| crystal | system | method | remark | result |
|---|---|---|---|---|
| otherwise hydrogen-covered GaN(0001) surface | reaction N2H4(g) + C2H5* → N2H3* + C2H6(g) (exchange with a surface group; the molecule's H atom bonds to the surface group's C atom, and the rest of the molecule stays on the surface) at a surface Ga atom, H adatoms at 0.75 per surface atom, one of them on an adjacent Ga, 1.05 nm² cell | r2SCAN+rVV10 | not checked against measurements | adsorption energy of the reactant before it reacts (negative values mean binding) -1.96 eV; ΔE_rxn from the separated reactants to the separated products -0.63 eV; reaction energy ΔE, separated reactants → adsorbed products (before desorption) -0.74 eV; E_des of the gaseous product 0.11 eV |
| amorphous In-Zn-O with In:Zn = 1:1 | O atom (bonded to 2 In and 2 Zn at 2.01 to 2.28 Å), melt-quench model no. 6, without defects | r2SCAN | such values missed their lab check; a learned potential made the glass | electric quadrupole coupling constant C_Q of the O-17 nucleus 1.62 MHz; quadrupole asymmetry parameter η 0.67 |
| amorphous Si40O40N18C10H14 cell representing SiOCN with 11 at.% H | reaction Si-N + H2S → Si-SH + H-N of one molecule with one Si-N bond, at one 1.75 Å Si–N bond selected for a low-energy product, attacked Si coordinated by 2 O and 2 N, leaving N by 3 Si at 125° and 126° to that bond | r2SCAN+rVV10 | barely checked against measurements; the glass is a bond-switching model; probably about 0.2 eV too low, to judge by coupled cluster on molecules | transition state energy ETS (referenced to the free gas and pristine glass) 1.04 eV; Ea (from the molecule's lowest state next to the bond) 1.59 eV |
| reaction Al(CH3)2Cl* → Al(CH3)2* + Cl* on Al-terminated RuAl(100) precovered with 1.9 chd per nm² | 1.61 nm² cell, chd: 1,3-cyclohexadiene | harmonic transition-state theory on rev-vdW-DF2 | this method missed its lab check on clean surfaces' barriers; may be too fast, as any rise to the separated fragments isn't counted | log10 of the forward rate constant in s⁻¹ at 200 °C 7.1; log10 of the forward rate constant in s⁻¹ at 300 °C 8.1; log10 of the forward rate constant in s⁻¹ at 400 °C 8.8; log10 of the reactive sticking coefficient at 300 °C, neglecting site blocking by the layer 0.0 |